First-principles data

Crystal & Symmetry & System & Functional & Remark & Result \\
\hline
orthorhombic Bi$_3$Ga$_5$InSb$_3$ & Pmm2 & - & r2SCAN meta-GGA & - & density 6.401 g/cm³; mean distance to the nearest neighbour 2.701 Å; lattice constant a 4.465 Å; lattice constant b 13.42 Å; lattice constant c 6.301 Å; mean distance from Bi to its 4 nearest neighbours 2.746 Å \\
monoclinic NbTa$_5$W & Cm & - & r2SCAN meta-GGA & - & mean distance from Nb to its 8 nearest neighbours 2.848 Å; mean distance from Ta to its 8 nearest neighbours 2.851 Å \\
rock salt CNb & Fm$\bar{3}$m & Mn$_{\mathrm{Nb}}$, 1 in 16 & r²SCAN+rVV10 & doubtful & net spin moment of the cell 2.397 μB \\
tetragonal Pd$_3$Pt$_{12}$V & P4/mmm & Au$_{\mathrm{Pt}}$ (site 3 of 5), 8.33% Au & HSE03+SOC & - & density of states within about 0.4 eV of the Fermi level 0.979 states/eV per atom \\
SrGeO3 & Pm-3m & Zr substituting for Sr, 1 in 8 & r2SCAN meta-GGA & - & substitution energy 2.0 eV \\
rhombohedral BiFeLa$_2$O$_6$ & R3 & - & PBEsol+U & - & largest spin moment on one atom 4.336 μB \\
La2CrGa6 & Fm-3m & - & PET-OMat-S (machine-learned potential) & not the ground state & volume 20 Å³/atom \\
η-Mn$_3$N$_2$ & - & vanadium on the Mn site (5-fold site), 16.7% V & DFT (PBEsol) & not the ground state & density of states within about 0.4 eV of the Fermi level 0.811 states/eV per atom; spin polarisation near the Fermi level -11.55 %; net spin moment of the cell 11.55 μB; largest spin moment on one atom 2.347 μB \\
orthorhombic ordered In$_{0.2}$Ga$_{0.8}$As$_{0.2}$Sb$_{0.8}$ (100) surface & Imm2 & 6.5 Å film & HSE06 hybrid DFT & - & mean distance to the nearest neighbour 2.592 Å; distance between the film's outermost nuclei 4.853 Å; shortest distance between two atoms 2.429 Å \\
Nb2Co2In & P4/mbm & (100) surface, 3.5 Å film & HSE06 hybrid DFT & - & work function 4.2 eV \\
hexagonal CRhV$_2$ (11$\bar{2}$0) surface & P6$_3$/mmc & 7.1 Å film & DFT-LDA & - & work function 4.0 eV \\
NbSe2I2 & C2/m & sheet, 2 layers & HSE06+D3 & - & calculated band gap 1.9 eV \\
monoclinic Cu$_3$PSSe$_3$ & Cm & Te$_{\mathrm{Se}}$ (site 1 of 2), 1 in 12 & MACE-MPA-0 (machine-learned potential) & - & substitution energy 0.4 eV \\
monoclinic ordered NbWS$_{2.5}$Se$_{1.5}$ & Pm & P$_{\mathrm{S}}$ (site 2 of 5), 1 in 10 & HSE06+D3(BJ) & - & density of states within about 0.4 eV of the Fermi level 0.345 states/eV per atom \\
In2V2O7 & C2/m & (110) surface, 15.4 Å film & vdW-DF-cx & - & electron affinity 5.4 eV \\
monoclinic SeTeZr & C2/m & isolated sheet, 1 layer & r²SCAN+D3(BJ) & - & ionization energy 5.1 eV \\
Cd2HgSSe2 & Cmc21 & (110) surface, 12.8 Å film & PET-MAD-S 1.6 (machine-learned potential) & - & surface energy 0.3 J/m2 \\
Ti2Mo3 & C2/m & (100) surface, 19.0 Å film & DFT (PBEsol) & - & work function 3.5 eV \\
orthorhombic Ge$_3$Y$_2$ & Immm & - & DFT (PBEsol) & - & density of states within about 0.2 eV of the Fermi level 0.346 states/eV per atom; shear modulus (Hill average) 51.85 GPa; Young's modulus (Hill average) 128.5 GPa; Poisson's ratio (Hill average) 0.239; longitudinal speed of sound in a polycrystal 4.923 km/s; transverse speed of sound in a polycrystal 2.883 km/s \\
tetragonal GdNi$_2$O$_4$ & I4$_1$/a & Zn$_{\mathrm{Ni}}$, 1 in 8 & r2SCAN meta-GGA & - & density of states within about 0.4 eV of the Fermi level 0.397 states/eV per atom; spin polarisation near the Fermi level -58.65 %; net spin moment of the cell 32 μB; largest spin moment on one atom 6.753 μB \\
monoclinic O$_7$Sr$_2$Ta$_2$ (110) surface & C2/m & 5.6 Å film & DFT (PBEsol) & - & ionization energy 6.4 eV \\
tetragonal CaHfIr & P4/nmm & Ti$_{\mathrm{Hf}}$, 1 in 8 & r²SCAN-L & doubtful: it includes the strain energy of another functional's geometry & substitution energy 0.2 eV \\
Sr3IrN3 & P63/m & (0001) surface, 10.5 Å film & SG4 & - & work function 2.7 eV \\
orthorhombic F$_5$Rb$_2$Ti (100) surface & Immm & 10.0 Å film & HSE06 hybrid DFT & - & net moment 0.1 μB/atom \\